At the HSE06 on r2SCAN geometries level, a Ga atom (bonded to 4 O; 3.94 Å from the defect) at an O vacancy (charge +2; the missing O was bonded to 3 Ga; nearest metals Ga at 1.6 Å, Ga at 2.0 Å, Ga at 2.1 Å, Ga at 3.6 Å and Ga at 3.6 Å) in amorphous Ga₂O₃ (remark: such values missed their lab check; a learned potential made the glass; includes a lasting rearrangement of the glass; the sign means little, as η is near 1) shows a gallium-71 quadrupolar coupling C_Q of 15.0 MHz.